When Sc3Cu2In3 (P-62m) is calculated with r2SCAN, the interband ε2 (3 eV) is 11 and the interband ε2 (5 eV) is 7.8. We ran r2SCAN on CaCoSi2 (P21/m) and found that its interband ε2 (3 eV) is 11 and its interband ε2 (5 eV) is 7.7. When CaCu2Ge2 (P4/nmm) is calculated with r2SCAN, the interband ε2 (3 eV) is 8.8 and the interband ε2 (5 eV) is 7.8. We ran r2SCAN on gold aluminum germanide (Au8Al2Ge) (C2/m) and found that its interband ε2 (3 eV) is 8.2 and its interband ε2 (5 eV) is 5.1. When Hf2Pt3 (Cmcm) is calculated with r2SCAN, the interband ε2 (0.5 eV) is 45, the interband ε2 (0.75 eV) is 26, the interband ε2 (1 eV) is 19, the interband ε2 (1.25 eV) is 20, the interband ε2 (1.5 eV) is 13 and the interband ε2 (2 eV) is 8.3. When CaZn11Al (C2/m) is calculated with r2SCAN, the interband ε2 (0.5 eV) is 99, the interband ε2 (0.75 eV) is 81, the interband ε2 (1 eV) is 68, the interband ε2 (1.25 eV) is 53, the interband ε2 (1.5 eV) is 48 and the interband ε2 (2 eV) is 35. We ran r2SCAN on zirconium niobium carbide (ZrNb5C4) (C2/m) and found that its interband ε2 (0.5 eV) is 57, its interband ε2 (0.75 eV) is 38, its interband ε2 (1 eV) is 31, its interband ε2 (1.25 eV) is 27, its interband ε2 (1.5 eV) is 28 and its interband ε2 (2 eV) is 20. When Ca2RhGa3 (R-3m) is calculated with r2SCAN, the interband ε2 (0.5 eV) is 86, the interband ε2 (0.75 eV) is 44, the interband ε2 (1 eV) is 26, the interband ε2 (1.25 eV) is 27, the interband ε2 (1.5 eV) is 19 and the interband ε2 (2 eV) is 12. When chromium manganese tin nitride (Cr2MnSnN) (P4/mmm) is calculated with r2SCAN, the interband ε2 (0.5 eV) is 65, the interband ε2 (0.75 eV) is 45, the interband ε2 (1 eV) is 37, the interband ε2 (1.25 eV) is 30, the interband ε2 (1.5 eV) is 24 and the interband ε2 (2 eV) is 17. We ran r2SCAN on TaPd3Pt4 (I4/mmm) and found that its interband ε2 (0.5 eV) is 78, its interband ε2 (0.75 eV) is 77, its interband ε2 (1 eV) is 62, its interband ε2 (1.25 eV) is 56, its interband ε2 (1.5 eV) is 53 and its interband ε2 (2 eV) is 25. We ran r2SCAN on the Y-Sc compound YSc8 (I4/mmm) and found that its interband ε2 (3 eV) is 9.3 and its interband ε2 (5 eV) is 2.7. We ran r2SCAN on La3Zn3Al2 (Cmcm) and found that its interband ε2 (3 eV) is 10 and its interband ε2 (5 eV) is 7.3.